Q: What does r2SCAN+U give for Rh2GaFe2LiO8 [P212121, orthorhombic]?
A: The enthalpy of formation is -1.6 eV/atom.

Task: estimate the r2SCAN result for Cu3SeS2 [Imm2, orthorhombic].
Answer: enthalpy of formation -0.3 eV/atom

Q: What does HSE06 give for BaS2O6 [Pa-3, cubic]?
A: The enthalpy of formation is -1.8 eV/atom.

Q: What does r2SCAN give for Sn4AlInNa2 [C2, monoclinic]?
A: The enthalpy of formation is -0.2 eV/atom.

Task: estimate the r2SCAN result for CoNiSi4 [P4/mmm].
Answer: enthalpy of formation -0.4 eV/atom

Q: What does r2SCAN give for LuScPtB3C3Bi [R3]?
A: The enthalpy of formation is -0.5 eV/atom.

Q: What does r2SCAN give for SnPt2O6 [Pm, monoclinic]?
A: The enthalpy of formation is -1.0 eV/atom.

Q: What does HSE06+D3 give for Ga2ZnSiSb4 [P2221, orthorhombic]?
A: The enthalpy of formation is -0.1 eV/atom.

Task: estimate the r2SCAN+rVV10 result for SrBa5Te2O12 [P-1, triclinic].
Answer: enthalpy of formation -2.6 eV/atom

Task: estimate the r2SCAN result for NbScN2 [R-3m, rhombohedral].
Answer: enthalpy of formation -1.7 eV/atom

Task: estimate the r2SCAN result for Ba2Ge3O8 [P-3].
Answer: enthalpy of formation -2.2 eV/atom

Task: estimate the r2SCAN result for CdZnAs4 [Cc].
Answer: enthalpy of formation -0.2 eV/atom